{"compound": "Ag atom at the [12̄10]-axis symmetric tilt grain boundary on the (101̄2) plane of hcp Ru", "system": "Γ = 1/0.69 atoms/nm²", "method": "RPBE", "remark": "the same calculation in r2SCAN missed its lab check", "segregation energy at the most stable site, relative to a substitutional site in bulk Ru (negative = favorable segregation) [eV]": -0.62}